Relaxed structures from a DFT study of these cases:
- trimethylaluminium adsorbed on a full inhibitor layer of aniline (bound by aniline → C6H6N* + ½ H2; 2.7 per nm²) on bare W(110)
- the reaction [C6H5N]H* + AlMe3 → [C6H5N]AlMe2* + CH4 (AlMe3 = trimethylaluminium) at a full inhibitor layer of aniline (bound by aniline → C6H6N* + ½ H2; 2.7 per nm²) on bare W(110)
- the reaction AlMe3 → AlMe2* + Me* (AlMe3 = trimethylaluminium) at a full inhibitor layer of aniline (bound by aniline → C6H6N* + ½ H2; 2.7 per nm²) on bare W(110)
- the reaction AlMe3 → C3H8Al* + H* (by C-H scission; AlMe3 = trimethylaluminium) at a full inhibitor layer of aniline (bound by aniline → C6H6N* + ½ H2; 2.7 per nm²) on bare W(110)
- trimethylaluminium adsorbed on a full inhibitor layer of aniline (bound by aniline → C6H6N* + ½ H2; 2.7 per nm²), less one molecule per cell, on bare W(110)
- the reaction AlMe3 → AlMe2* + Me* (AlMe3 = trimethylaluminium) at a full inhibitor layer of aniline (bound by aniline → C6H6N* + ½ H2; 2.7 per nm²), less one molecule per cell, on bare W(110)

They can include metastable forms and reference structures, such as a clean host or a free molecule. Learned potentials proposed many of the starting structures, and made any amorphous part.

A slab (AlC27H33N4W84), relaxed in r2SCAN+rVV10 with the first 42 atoms held:
149
Lattice="12.9382 0 0 -5.9863 11.47 0 0 0 27.5" pbc="T T F"
W 3.862 0.273 6
W 11.586 0.819 6
W 6.373 1.365 6
W 1.159 1.912 6
W 8.883 2.458 6
W 3.669 3.004 6
W -1.545 3.55 6
W 6.179 4.096 6
W 0.965 4.643 6
W 8.69 5.189 6
W 3.476 5.735 6
W -1.738 6.281 6
W 5.986 6.827 6
W 0.772 7.374 6
W 8.497 7.92 6
W 3.283 8.466 6
W -1.931 9.012 6
W 5.793 9.558 6
W 0.579 10.104 6
W -4.635 10.651 6
W 3.09 11.197 6
W 0 0 8.235
W 7.724 0.546 8.235
W 2.51 1.092 8.235
W 10.235 1.639 8.235
W 5.021 2.185 8.235
W -0.193 2.731 8.235
W 7.531 3.277 8.235
W 2.317 3.823 8.235
W 10.042 4.37 8.235
W 4.828 4.916 8.235
W -0.386 5.462 8.235
W 7.338 6.008 8.235
W 2.124 6.554 8.235
W -3.09 7.101 8.235
W 4.635 7.647 8.235
W -0.579 8.193 8.235
W 7.145 8.739 8.235
W 1.931 9.285 8.235
W -3.283 9.832 8.235
W 4.441 10.378 8.235
W -0.772 10.924 8.235
W -1.54 3.555 10.441
W 6.189 4.07 10.439
W 8.71 5.201 10.45
W 0.766 7.401 10.433
W 3.283 8.456 10.449
W 0.59 10.114 10.436
W 3.095 11.176 10.445
W 3.876 0.286 10.455
W 11.586 0.841 10.454
W 6.356 1.35 10.471
W 1.159 1.915 10.528
W 8.886 2.452 10.467
W 3.662 3.007 10.525
W 0.973 4.644 10.495
W 3.468 5.739 10.499
W -1.748 6.286 10.469
W 5.992 6.824 10.465
W 8.493 7.921 10.484
W -1.939 9.016 10.47
W 5.801 9.559 10.518
W -4.636 10.648 10.501
W 10.258 1.703 12.569
W 7.55 3.29 12.552
W -0.385 5.508 12.571
W 7.304 6.027 12.613
W -0.615 8.207 12.605
W -3.297 9.778 12.618
W 4.386 10.429 12.602
W 7.791 0.568 12.717
W 2.605 1.045 12.693
W -0.174 2.769 12.686
W 10.019 4.388 12.656
W 4.912 4.824 12.683
W 2.068 6.561 12.657
W -3.035 7.105 12.716
W 4.597 7.657 12.7
W 7.074 8.715 12.744
W 1.91 9.277 12.684
W -0.733 10.912 12.664
W 12.77 0.007 12.818
W 5.083 2.14 12.808
W 2.291 3.892 12.856
N 2.675 5.568 14.403
N 1.006 3.117 14.456
N 9.897 5.69 14.453
C 4.042 6.021 14.561
C 0.048 9.55 14.574
C -5.225 10.386 14.601
C -3.862 11.015 14.555
C 0.977 1.72 14.693
C 6.427 5.39 14.728
C 6.2 0.548 14.791
C 2.227 0.992 14.8
C 5.025 4.977 14.82
H 8.97 5.509 14.82
C 6.815 6.795 14.808
C 5.736 7.791 14.848
C 1.486 9.384 14.826
C 2.271 10.599 14.761
C -0.606 10.838 14.817
C 7.647 0.458 14.887
H -0.518 6.614 14.9
C 4.353 7.398 14.88
H -0.572 8.695 14.899
C -0.285 1.105 14.992
N 5.555 1.801 15.014
H 7.748 9.355 14.964
C 6.567 11.167 15.049
H 6.309 2.49 15.074
H -3.109 10.42 15.081
H 3.295 10.542 15.138
H 0.611 3.681 15.208
H 7.12 4.687 15.191
H 11.82 1.734 15.293
H 2.169 5.45 15.277
H 7.698 7.019 15.403
H 3.622 8.029 15.367
H 5.941 8.713 15.376
H -1.507 10.887 15.408
H 8.161 1.209 15.475
H 2.969 1.378 15.489
H 4.735 4.174 15.484
C -2.143 5.327 15.485
H 1.796 8.58 15.485
H 5.709 10.697 15.51
C -0.848 5.843 15.597
H 2.868 3.462 16.221
H 9.365 3.986 16.378
C 10.369 4.396 16.446
C -0.016 5.443 16.644
H 0.958 5.908 16.762
Al 4.995 2.039 16.999
C 3.354 3.18 17.158
H 6.765 3.983 17.277
H 7.57 2.414 17.415
C -1.727 3.986 17.467
H -2.168 11.207 17.52
C 6.644 2.957 17.645
C -0.438 4.505 17.576
H 2.6 2.646 17.75
H 3.586 4.109 17.693
H -0.419 11.026 17.667
C 4.738 0.254 17.817
H 10.852 3.265 18.193
H 0.218 4.2 18.381
H 6.611 3.037 18.738
H 4.656 0.41 18.901

A slab (AlC27H33N4W84), relaxed in r2SCAN+rVV10 with the first 42 atoms held:
149
Lattice="12.9382 0 0 -5.9863 11.47 0 0 0 27.5" pbc="T T F"
W 3.862 0.273 6
W 11.586 0.819 6
W 6.373 1.365 6
W 1.159 1.912 6
W 8.883 2.458 6
W 3.669 3.004 6
W -1.545 3.55 6
W 6.179 4.096 6
W 0.965 4.643 6
W 8.69 5.189 6
W 3.476 5.735 6
W -1.738 6.281 6
W 5.986 6.827 6
W 0.772 7.374 6
W 8.497 7.92 6
W 3.283 8.466 6
W -1.931 9.012 6
W 5.793 9.558 6
W 0.579 10.104 6
W -4.635 10.651 6
W 3.09 11.197 6
W 0 0 8.235
W 7.724 0.546 8.235
W 2.51 1.092 8.235
W 10.235 1.639 8.235
W 5.021 2.185 8.235
W -0.193 2.731 8.235
W 7.531 3.277 8.235
W 2.317 3.823 8.235
W 10.042 4.37 8.235
W 4.828 4.916 8.235
W -0.386 5.462 8.235
W 7.338 6.008 8.235
W 2.124 6.554 8.235
W -3.09 7.101 8.235
W 4.635 7.647 8.235
W -0.579 8.193 8.235
W 7.145 8.739 8.235
W 1.931 9.285 8.235
W -3.283 9.832 8.235
W 4.441 10.378 8.235
W -0.772 10.924 8.235
W -1.546 3.556 10.443
W 6.193 4.071 10.445
W 0.767 7.4 10.434
W 3.283 8.455 10.45
W 0.591 10.112 10.435
W 3.098 11.177 10.448
W 3.877 0.286 10.452
W 11.586 0.843 10.46
W 6.358 1.351 10.472
W 1.158 1.915 10.527
W 8.887 2.456 10.474
W 3.662 3.004 10.524
W 0.972 4.644 10.496
W 8.704 5.2 10.456
W 3.466 5.739 10.499
W -1.749 6.282 10.467
W 5.989 6.822 10.465
W 8.49 7.92 10.479
W -1.934 9.017 10.46
W 5.799 9.559 10.517
W -4.637 10.653 10.493
W 10.262 1.711 12.577
W 7.556 3.303 12.565
W -0.386 5.511 12.568
W 7.297 6.033 12.641
W -0.609 8.187 12.608
W -3.292 9.78 12.601
W 4.387 10.43 12.607
W 7.794 0.572 12.716
W 2.614 1.035 12.7
W -0.181 2.779 12.683
W 10.031 4.399 12.692
W 4.902 4.817 12.671
W 2.07 6.555 12.666
W -3.065 7.121 12.682
W 4.606 7.647 12.707
W 7.068 8.737 12.709
W 1.915 9.275 12.684
W -0.726 10.904 12.659
W 12.78 0.02 12.824
W 5.082 2.126 12.806
W 2.285 3.883 12.859
N 1.029 3.051 14.438
N 2.644 5.558 14.42
N 9.91 5.747 14.425
C 0.101 9.522 14.545
C 4.017 5.985 14.58
C -5.194 10.339 14.578
C -3.824 10.958 14.551
C 1.008 1.647 14.667
C 2.304 10.599 14.745
C 6.21 0.521 14.787
C 2.265 0.934 14.804
C 4.973 4.917 14.822
C 6.383 5.285 14.777
C 6.806 6.665 14.845
C 5.763 7.703 14.843
C 1.535 9.374 14.82
C -0.581 10.798 14.803
C 7.659 0.45 14.884
H 9.006 5.647 14.873
C 4.366 7.356 14.885
H -0.492 8.64 14.855
H 7.769 9.295 14.909
C -0.248 1.04 15.015
N 5.555 1.77 15.014
H 6.307 2.46 15.086
H -3.076 10.362 15.082
H 3.331 10.558 15.118
C 6.605 11.107 15.062
H 0.755 3.604 15.244
H -0.984 4.308 15.217
H 7.065 4.554 15.208
H 11.861 1.667 15.325
H 2.101 5.553 15.283
H 4.647 4.087 15.432
C -2.084 6.1 15.44
H 3.657 8.007 15.378
H 6 8.62 15.365
H -1.474 10.822 15.408
H 8.161 1.204 15.478
H 2.988 1.318 15.513
H 7.682 6.881 15.452
H 1.844 8.574 15.485
H 5.749 10.625 15.516
C -1.014 5.26 15.739
H -3.086 7.928 15.952
H 2.855 3.43 16.215
C -2.247 7.276 16.179
C -0.093 5.608 16.727
Al 4.978 2.004 16.996
H 0.713 4.927 16.993
C 3.292 3.083 17.155
C -1.325 7.628 17.155
H 7.537 2.635 17.297
H 6.53 4.077 17.422
C -0.235 6.802 17.423
H -2.112 11.137 17.506
H -0.353 11.006 17.643
H 2.517 2.502 17.671
C 6.568 3.007 17.653
H -1.449 8.557 17.701
C 4.781 0.204 17.81
H 3.489 3.974 17.764
H 0.479 7.075 18.19
H 6.611 2.939 18.747
H 4.699 0.345 18.895

A slab (AlC27H33N4W84), relaxed in r2SCAN+rVV10 with the first 42 atoms held:
149
Lattice="12.9382 0 0 -5.9863 11.47 0 0 0 27.5" pbc="T T F"
W 3.862 0.273 6
W 11.586 0.819 6
W 6.373 1.365 6
W 1.159 1.912 6
W 8.883 2.458 6
W 3.669 3.004 6
W -1.545 3.55 6
W 6.179 4.096 6
W 0.965 4.643 6
W 8.69 5.189 6
W 3.476 5.735 6
W -1.738 6.281 6
W 5.986 6.827 6
W 0.772 7.374 6
W 8.497 7.92 6
W 3.283 8.466 6
W -1.931 9.012 6
W 5.793 9.558 6
W 0.579 10.104 6
W -4.635 10.651 6
W 3.09 11.197 6
W 0 0 8.235
W 7.724 0.546 8.235
W 2.51 1.092 8.235
W 10.235 1.639 8.235
W 5.021 2.185 8.235
W -0.193 2.731 8.235
W 7.531 3.277 8.235
W 2.317 3.823 8.235
W 10.042 4.37 8.235
W 4.828 4.916 8.235
W -0.386 5.462 8.235
W 7.338 6.008 8.235
W 2.124 6.554 8.235
W -3.09 7.101 8.235
W 4.635 7.647 8.235
W -0.579 8.193 8.235
W 7.145 8.739 8.235
W 1.931 9.285 8.235
W -3.283 9.832 8.235
W 4.441 10.378 8.235
W -0.772 10.924 8.235
W 6.19 4.076 10.432
W 0.774 7.391 10.435
W 3.283 8.455 10.438
W 0.583 10.103 10.427
W 3.872 0.276 10.468
W 11.595 0.834 10.467
W 6.367 1.357 10.456
W 1.144 1.917 10.502
W 8.882 2.459 10.459
W 3.658 3.013 10.474
W -1.565 3.545 10.459
W 0.962 4.637 10.483
W 8.695 5.198 10.481
W 3.465 5.749 10.487
W -1.755 6.28 10.463
W 5.993 6.829 10.479
W 8.487 7.935 10.502
W -1.937 9.023 10.461
W 5.791 9.558 10.523
W -4.642 10.656 10.498
W 3.113 11.182 10.459
W 2.563 1.115 12.591
W 7.609 3.269 12.565
W 4.896 4.779 12.636
W -0.377 5.46 12.572
W 2.114 6.521 12.645
W -0.598 8.168 12.58
W 4.359 10.404 12.62
W 7.768 0.502 12.677
W 10.231 1.728 12.683
W -0.193 2.81 12.722
W 2.289 3.803 12.746
W 7.265 6.042 12.682
W -3.039 7.128 12.671
W 4.606 7.639 12.741
W 1.921 9.242 12.672
W -0.72 10.858 12.666
W 12.793 0.046 12.771
W 5.124 2.121 12.793
W 10.06 4.442 12.759
W 7.053 8.781 12.784
W -3.287 9.804 12.752
N 1.436 2.289 14.306
C 9.181 3.141 14.327
C 1.429 0.822 14.423
N 2.548 5.404 14.391
H 9.555 2.037 14.509
H 8.084 2.958 14.538
N -2.989 5.949 14.489
C 0.161 9.455 14.534
C 3.922 5.797 14.596
C 2.656 0.062 14.695
C 6.233 0.47 14.666
H -0.276 6.398 14.693
C 7.055 10.187 14.715
C 2.331 10.566 14.664
C 7.682 0.423 14.812
N 5.507 1.687 14.77
C 4.844 4.715 14.823
C 6.253 5.026 14.812
H 9.005 5.795 14.82
C 1.593 9.323 14.799
C -4.654 9.402 14.816
C -0.523 10.724 14.789
C 0.206 0.182 14.928
C 6.753 6.37 14.885
C 4.324 7.162 14.891
C 5.741 7.44 14.863
H -0.439 8.586 14.858
C -3.417 10.11 14.946
H 3.363 10.546 15.013
H 3.52 0.602 15.069
Al 11.388 1.286 15.145
H 1.68 2.74 15.191
H 9.561 3.623 15.234
H 6.902 4.248 15.194
H 1.965 5.401 15.227
H 4.474 3.821 15.311
H 8.262 8.432 15.299
H 6.188 9.84 15.255
H 3.662 7.823 15.436
H 8.145 1.135 15.486
H 5.873 2.332 15.463
H 6.01 8.294 15.459
H 1.938 8.552 15.478
H -2.634 9.605 15.493
H -1.32 10.75 15.511
H -0.528 3.713 15.646
C -0.815 6.271 15.643
H 7.576 6.538 15.579
C -2.197 6.067 15.652
H 0.071 0.419 15.993
C -0.932 2.864 16.199
H 4.63 10.538 16.541
C 10.602 0.16 16.625
H 11.201 3.254 16.833
C -0.096 6.395 16.824
H 0.972 6.585 16.782
H 9.586 0.434 16.919
H -0.152 2.521 16.893
H 9.047 5.782 16.949
C -2.821 5.963 16.905
H 11.239 0.41 17.484
C -2.1 6.071 18.085
C -0.73 6.296 18.057
H -2.617 5.98 19.033
H -0.165 6.391 18.975

A slab (AlC27H33N4W84), relaxed in r2SCAN+rVV10 with the first 42 atoms held:
149
Lattice="12.9382 0 0 -5.9863 11.47 0 0 0 27.5" pbc="T T F"
W 3.862 0.273 6
W 11.586 0.819 6
W 6.373 1.365 6
W 1.159 1.912 6
W 8.883 2.458 6
W 3.669 3.004 6
W -1.545 3.55 6
W 6.179 4.096 6
W 0.965 4.643 6
W 8.69 5.189 6
W 3.476 5.735 6
W -1.738 6.281 6
W 5.986 6.827 6
W 0.772 7.374 6
W 8.497 7.92 6
W 3.283 8.466 6
W -1.931 9.012 6
W 5.793 9.558 6
W 0.579 10.104 6
W -4.635 10.651 6
W 3.09 11.197 6
W 0 0 8.235
W 7.724 0.546 8.235
W 2.51 1.092 8.235
W 10.235 1.639 8.235
W 5.021 2.185 8.235
W -0.193 2.731 8.235
W 7.531 3.277 8.235
W 2.317 3.823 8.235
W 10.042 4.37 8.235
W 4.828 4.916 8.235
W -0.386 5.462 8.235
W 7.338 6.008 8.235
W 2.124 6.554 8.235
W -3.09 7.101 8.235
W 4.635 7.647 8.235
W -0.579 8.193 8.235
W 7.145 8.739 8.235
W 1.931 9.285 8.235
W -3.283 9.832 8.235
W 4.441 10.378 8.235
W -0.772 10.924 8.235
W 3.875 0.265 10.449
W -1.547 3.549 10.443
W 8.687 5.183 10.441
W 0.759 7.403 10.444
W 3.281 8.453 10.448
W 3.119 11.17 10.413
W 11.597 0.839 10.462
W 6.357 1.367 10.458
W 1.16 1.916 10.522
W 8.897 2.48 10.479
W 3.644 3.013 10.48
W 6.2 4.087 10.466
W 0.967 4.642 10.495
W 3.461 5.749 10.482
W -1.747 6.277 10.474
W 5.995 6.825 10.456
W 8.489 7.925 10.473
W -1.917 9.027 10.504
W 5.812 9.551 10.515
W 0.578 10.094 10.457
W -4.623 10.657 10.518
W 7.857 0.545 12.559
W 10.273 1.694 12.585
W 5.041 2.173 12.65
W 4.84 4.89 12.63
W -0.442 5.469 12.563
W -3.136 7.073 12.579
W 4.416 10.421 12.581
W 2.647 1.069 12.708
W -0.141 2.754 12.682
W 7.506 3.298 12.665
W 7.336 6.006 12.68
W 2.073 6.583 12.654
W 4.613 7.635 12.717
W 7.088 8.725 12.701
W 1.921 9.274 12.681
W -3.255 9.848 12.677
W -0.671 10.955 12.739
W 12.804 0.006 12.824
W 2.307 3.918 12.844
W 10.03 4.366 12.769
W -0.68 8.23 12.81
H 0.346 6.778 13.704
N 6.374 2.226 14.338
N 2.728 5.573 14.407
C 6.737 0.839 14.548
N 1.033 3.162 14.451
C -2.23 7.939 14.491
C 4.096 6.016 14.587
H -3.037 7.131 14.581
C 2.583 10.618 14.591
C 8.163 0.566 14.699
C 1.043 1.768 14.685
C -5.027 10.423 14.694
C -3.69 11.108 14.657
C 2.317 1.103 14.829
C 5.072 4.968 14.821
C 5.817 7.772 14.819
C 1.636 9.553 14.845
C 0.216 9.914 14.791
N 9.934 4.143 14.889
C 6.478 5.366 14.886
H -0.769 5.598 14.932
C 6.856 6.741 14.899
C 4.414 7.405 14.874
H -2.739 8.851 14.864
H 3.623 10.432 14.91
C -0.256 11.291 14.863
C -0.197 1.113 14.988
H 7.945 9.403 15.082
C 6.728 11.172 15.079
H 6.108 2.722 15.189
H 9.105 3.629 15.173
H 0.615 3.712 15.197
H 8.799 1.256 15.253
H 11.893 1.705 15.315
H 2.203 5.484 15.275
H 6.041 8.712 15.308
H -0.428 9.19 15.269
H -2.913 10.643 15.261
H 4.727 4.097 15.371
H 7.173 4.676 15.352
H 7.773 6.996 15.411
H 3.701 8.033 15.392
H 4.898 0.077 15.515
H 3.032 1.548 15.517
H 1.913 8.726 15.49
H 5.888 10.674 15.545
C -2.185 4.3 15.944
C -1.051 5.176 15.909
Al -1.801 7.257 16.398
H 0.793 5.752 16.879
C -0.095 5.133 16.957
H 8.826 6.169 17.016
H 0.586 8.201 17.117
H 9.637 2.986 17.243
C 10.528 3.603 17.161
C -3.456 6.943 17.421
H -4.054 7.857 17.523
C -0.445 8.199 17.476
H -0.725 9.248 17.624
C -0.318 4.397 18.098
C -1.505 3.646 18.194
H -3.191 6.632 18.438
H -0.443 7.73 18.467
H 0.395 4.408 18.911
H 11.236 3.073 19.093

A slab (AlC27H33N4W84), relaxed in r2SCAN+rVV10 with the first 42 atoms held:
149
Lattice="12.9382 0 0 -5.9863 11.47 0 0 0 27.5" pbc="T T F"
W 3.862 0.273 6
W 11.586 0.819 6
W 6.373 1.365 6
W 1.159 1.912 6
W 8.883 2.458 6
W 3.669 3.004 6
W -1.545 3.55 6
W 6.179 4.096 6
W 0.965 4.643 6
W 8.69 5.189 6
W 3.476 5.735 6
W -1.738 6.281 6
W 5.986 6.827 6
W 0.772 7.374 6
W 8.497 7.92 6
W 3.283 8.466 6
W -1.931 9.012 6
W 5.793 9.558 6
W 0.579 10.104 6
W -4.635 10.651 6
W 3.09 11.197 6
W 0 0 8.235
W 7.724 0.546 8.235
W 2.51 1.092 8.235
W 10.235 1.639 8.235
W 5.021 2.185 8.235
W -0.193 2.731 8.235
W 7.531 3.277 8.235
W 2.317 3.823 8.235
W 10.042 4.37 8.235
W 4.828 4.916 8.235
W -0.386 5.462 8.235
W 7.338 6.008 8.235
W 2.124 6.554 8.235
W -3.09 7.101 8.235
W 4.635 7.647 8.235
W -0.579 8.193 8.235
W 7.145 8.739 8.235
W 1.931 9.285 8.235
W -3.283 9.832 8.235
W 4.441 10.378 8.235
W -0.772 10.924 8.235
W 3.875 0.266 10.448
W -1.547 3.548 10.443
W 8.687 5.183 10.443
W 0.76 7.404 10.446
W 3.281 8.454 10.449
W 3.119 11.168 10.413
W 11.597 0.838 10.464
W 6.357 1.367 10.457
W 1.16 1.916 10.523
W 8.897 2.48 10.479
W 3.644 3.013 10.481
W 6.201 4.087 10.465
W 0.967 4.642 10.495
W 3.461 5.749 10.483
W -1.748 6.276 10.475
W 5.995 6.825 10.457
W 8.489 7.922 10.472
W -1.918 9.025 10.503
W 5.813 9.551 10.514
W 0.578 10.094 10.456
W -4.623 10.657 10.515
W 7.855 0.544 12.554
W 10.272 1.695 12.587
W 5.042 2.169 12.648
W 4.841 4.887 12.629
W -0.442 5.467 12.561
W -3.134 7.079 12.585
W 4.415 10.419 12.581
W 2.649 1.068 12.709
W -0.145 2.756 12.683
W 7.505 3.298 12.665
W 7.336 6.008 12.683
W 2.076 6.583 12.654
W 4.616 7.631 12.721
W 7.09 8.731 12.693
W 1.921 9.273 12.687
W -3.259 9.849 12.668
W -0.67 10.95 12.738
W 12.806 0.011 12.827
W 2.303 3.915 12.849
W 10.032 4.368 12.77
W -0.681 8.226 12.81
H 0.348 6.775 13.701
N 6.371 2.218 14.337
N 2.715 5.574 14.411
C 6.742 0.833 14.544
N 1.032 3.144 14.45
C -2.206 7.906 14.512
C 4.087 6.005 14.59
H -3.007 7.095 14.598
C 2.598 10.623 14.588
C -3.682 11.094 14.649
C 8.171 0.57 14.693
C 1.047 1.748 14.679
C -5.019 10.407 14.683
C 2.324 1.088 14.83
C 5.049 4.944 14.822
C 5.834 7.735 14.819
C 1.658 9.554 14.849
C 0.237 9.904 14.789
N 9.924 4.17 14.889
C 6.457 5.322 14.887
C 6.859 6.687 14.904
C 4.425 7.389 14.878
H -2.718 8.814 14.889
H 3.64 10.443 14.904
C -0.246 11.279 14.86
C -0.19 1.091 14.998
H -0.724 5.543 14.963
H 7.955 9.384 15.063
C 6.737 11.151 15.082
H 8.804 1.266 15.243
H 6.103 2.709 15.191
H 0.622 3.688 15.205
H 9.074 3.69 15.167
H -2.903 10.622 15.248
H 11.901 1.683 15.33
H 7.143 4.615 15.344
H 2.184 5.506 15.277
H 6.073 8.67 15.31
H -0.403 9.173 15.262
H 4.692 4.073 15.364
H 7.78 6.928 15.417
H 3.724 8.027 15.401
H 4.91 0.058 15.517
H 3.03 1.53 15.528
H 1.943 8.731 15.496
H 5.9 10.647 15.546
C -1.038 5.132 15.936
C -2.2 4.295 15.952
Al -1.759 7.231 16.412
H 0.807 5.648 16.939
C -0.102 5.06 17
H 8.851 6.2 17.064
H 0.663 8.102 17.083
H 9.559 3.018 17.232
C 10.471 3.604 17.165
C -3.412 6.967 17.452
H -3.99 7.896 17.532
C -0.36 8.138 17.464
H -0.6 9.197 17.613
C -0.367 4.331 18.137
C -1.579 3.618 18.212
H -3.156 6.672 18.475
H -0.353 7.673 18.456
H 0.332 4.32 18.962
H 11.129 3.052 19.108

A slab (AlC27H33N4W84), relaxed in r2SCAN+rVV10 with the first 42 atoms held:
149
Lattice="12.9382 0 0 -5.9863 11.47 0 0 0 27.5" pbc="T T F"
W 3.862 0.273 6
W 11.586 0.819 6
W 6.373 1.365 6
W 1.159 1.912 6
W 8.883 2.458 6
W 3.669 3.004 6
W -1.545 3.55 6
W 6.179 4.096 6
W 0.965 4.643 6
W 8.69 5.189 6
W 3.476 5.735 6
W -1.738 6.281 6
W 5.986 6.827 6
W 0.772 7.374 6
W 8.497 7.92 6
W 3.283 8.466 6
W -1.931 9.012 6
W 5.793 9.558 6
W 0.579 10.104 6
W -4.635 10.651 6
W 3.09 11.197 6
W 0 0 8.235
W 7.724 0.546 8.235
W 2.51 1.092 8.235
W 10.235 1.639 8.235
W 5.021 2.185 8.235
W -0.193 2.731 8.235
W 7.531 3.277 8.235
W 2.317 3.823 8.235
W 10.042 4.37 8.235
W 4.828 4.916 8.235
W -0.386 5.462 8.235
W 7.338 6.008 8.235
W 2.124 6.554 8.235
W -3.09 7.101 8.235
W 4.635 7.647 8.235
W -0.579 8.193 8.235
W 7.145 8.739 8.235
W 1.931 9.285 8.235
W -3.283 9.832 8.235
W 4.441 10.378 8.235
W -0.772 10.924 8.235
W -1.546 3.554 10.438
W 6.189 4.065 10.449
W 0.768 7.403 10.433
W 3.284 8.456 10.45
W 0.591 10.112 10.435
W 3.099 11.172 10.442
W 3.882 0.294 10.463
W 11.586 0.841 10.454
W 6.356 1.352 10.473
W 1.157 1.916 10.526
W 8.882 2.451 10.472
W 3.655 3.008 10.516
W 0.97 4.646 10.493
W 8.703 5.198 10.46
W 3.466 5.741 10.493
W -1.752 6.286 10.469
W 5.991 6.821 10.461
W 8.493 7.919 10.486
W -1.939 9.015 10.469
W 5.802 9.557 10.515
W -4.632 10.654 10.497
W 10.258 1.706 12.57
W 7.55 3.302 12.58
W 4.885 4.817 12.649
W -0.385 5.505 12.558
W 7.308 6.03 12.636
W -0.606 8.199 12.603
W -3.288 9.778 12.614
W 4.391 10.42 12.598
W 7.805 0.561 12.696
W 2.601 1.054 12.684
W -0.183 2.773 12.681
W 10.023 4.386 12.663
W 2.076 6.562 12.652
W -3.033 7.102 12.724
W 4.622 7.648 12.715
W 7.078 8.742 12.703
W 1.918 9.273 12.699
W -0.724 10.903 12.665
W 12.767 0.021 12.816
W 5.085 2.13 12.885
W 2.267 3.897 12.86
N 2.659 5.568 14.41
N 0.977 3.101 14.468
N 9.93 5.674 14.467
C -3.861 11.008 14.537
C 4.037 5.982 14.568
C 0.097 9.543 14.591
C -5.221 10.369 14.574
C 6.194 0.567 14.678
C 0.946 1.7 14.691
C 7.65 0.506 14.846
C 2.207 0.986 14.785
C 4.977 4.899 14.796
C 6.395 5.229 14.757
H 9.005 5.468 14.827
C 6.847 6.597 14.844
C 5.821 7.657 14.836
C 1.537 9.415 14.843
C 2.291 10.651 14.761
C -0.582 10.823 14.806
N 5.51 1.811 14.854
C 4.411 7.346 14.886
H -0.508 8.681 14.916
H 7.763 9.33 14.914
C -0.304 1.071 15.008
H -0.548 6.697 14.999
C 6.565 11.13 15.044
H -3.103 10.422 15.067
H 3.319 10.618 15.129
H 0.558 3.659 15.209
H 7.053 4.458 15.159
H 11.792 1.689 15.303
H 2.128 5.512 15.275
H 8.121 1.279 15.444
H 4.628 4.06 15.375
H 7.736 6.8 15.436
H 3.722 8.007 15.396
H 6.077 8.569 15.36
H -1.476 10.872 15.42
H 2.935 1.368 15.495
C -2.103 5.299 15.485
H 1.879 8.622 15.501
H 5.713 10.637 15.495
C -0.846 5.887 15.659
H 9.493 3.802 16.241
C 10.458 4.28 16.378
H 2.848 3.47 16.479
Al 5.021 2.017 16.604
C -0.008 5.479 16.698
H 0.934 5.996 16.854
C 3.529 3.116 17.256
C -1.636 3.868 17.397
H 6.81 0.365 17.507
H 7.276 3.665 17.629
C -0.387 4.465 17.568
H 6.191 5.081 17.598
H 3.886 3.988 17.814
C 5.956 0.91 17.913
H 2.942 2.511 17.958
H 7.909 5.278 18.002
H 10.983 3.076 18.065
C 7.044 4.623 18.096
H 5.263 0.164 18.319
H 0.27 4.154 18.37
H 6.301 1.5 18.767
H 6.817 4.46 19.148
